DFT results

An O atom (neighbours Ga at 1.85 Å (which has 4 O), Zn at 1.93 Å (4 O), In at 2.11 Å (5 O), Zn at 2.41 Å (5 O)) in low-density amorphous InGaZnO4 (5.53 g/cm³) (undefected host, quenched structure no. 2, broadening width 1 eV, energies corrected to reproduce the experimental peak in ZnO) was studied in LAK with a full core hole on r²SCAN geometries (remark: such values missed their lab check; a learned potential made the glass), where its O K-edge XANES onset energy at σ = 0.25 Mb equals 532.04 eV, its center of gravity of the O K-edge absorption from 528 to 548 eV equals 538.64 eV, its E_peak (O K-edge XAS, peak 1 of 3) equals 533.5 eV, its O K-edge absorption peak energy (2nd of 3 peaks) equals 536.5 eV and its energy of the 3rd of 3 absorption maxima at the oxygen K edge equals 540.0 eV.

Within LAK with a full core hole on r²SCAN geometries, an O atom (neighbours Zn at 1.96 Å (which has 4 O), Zn at 1.99 Å (4 O), In at 2.15 Å (6 O), In at 2.16 Å (6 O)) in non-crystalline In–Ga–Zn oxide with [In]:[Ga]:[Zn] = 2:1:1 (quench 4, defect-free, rearranged to lower energy, 1 eV broadening, energies calibrated to expt. ZnO peak) (remark: such values missed their lab check; a learned potential made the glass) is found to have an O K-edge XANES onset energy at σ = 0.25 Mb of 531.97 eV, a center of gravity of the O K-edge absorption from 528 to 548 eV of 538.43 eV, an E_peak (O K-edge XAS, peak 1 of 4) of 533.7 eV, an O K-edge absorption peak energy (2nd of 4 peaks) of 535.6 eV, an energy of the 3rd of 4 absorption maxima at the oxygen K edge of 539.8 eV and an E_peak (O K-edge XAS, peak 4 of 4) of 546.2 eV.

Within r²SCAN with a full core hole, an O atom (neighbours In at 2.09 Å (which has 5 O), In at 2.12 Å (5 O), In at 2.23 Å (7 O)) in glassy In2O3 (undefected host, quenched structure no. 1, broadening width 1 eV, energies corrected to reproduce the experimental peak in ZnO) (remark: such values missed their lab check; a learned potential made the glass) is found to have an O K-edge XANES onset energy at σ = 0.25 Mb of 530.99 eV, a center of gravity of the O K-edge absorption from 528 to 548 eV of 538.48 eV, an E_peak (O K-edge XAS, peak 1 of 4) of 532.7 eV, an O K-edge absorption peak energy (2nd of 4 peaks) of 536.6 eV, an energy of the 3rd of 4 absorption maxima at the oxygen K edge of 539.3 eV and an E_peak (O K-edge XAS, peak 4 of 4) of 546.3 eV.

Within LAK with a full core hole on r²SCAN geometries, an O atom (neighbours Ga at 1.86 Å (which has 4 O), In at 2.05 Å (5 O), In at 2.10 Å (5 O)) in non-crystalline In–Ga–Zn oxide with [In]:[Ga]:[Zn] = 4:1:1 (undefected host, quenched structure no. 3, broadening width 1 eV, energies corrected to reproduce the experimental peak in ZnO) (remark: such values missed their lab check; a learned potential made the glass) is found to have an O K-edge XANES onset energy at σ = 0.25 Mb of 531.86 eV, a center of gravity of the O K-edge absorption from 528 to 548 eV of 538.82 eV, an E_peak (O K-edge XAS, peak 1 of 5) of 534.3 eV, an O K-edge absorption peak energy (2nd of 5 peaks) of 538.0 eV, an energy of the 3rd of 5 absorption maxima at the oxygen K edge of 540.6 eV and an E_peak (O K-edge XAS, peak 4 of 5) of 543.1 eV.